DFT results

reaction Rh(CH2CHCH2)3* + O* → Rh(CH2CHCH2)2(CH2CHCH)* + OH* on the Rh(100) surface; harmonic transition-state theory on RPBE//rev-vdW-DF2 (remark: a bond is so stretched that an adsorbate may be little more than its pieces; the barrier may be far too high, as the path may not begin at the reactant's lowest pose); log10 of the forward rate coefficient in s⁻¹ per surface site at 200 °C, for unit coverages of the reactants: 4.5; log10 of the forward rate coefficient in s⁻¹ per surface site at 300 °C, for unit coverages of the reactants: 5.9; log10 of the forward rate coefficient in s⁻¹ per surface site at 400 °C, for unit coverages of the reactants: 6.8; log10 of the backward rate constant in site⁻¹ s⁻¹ at 300 °C and unit coverages: 1.8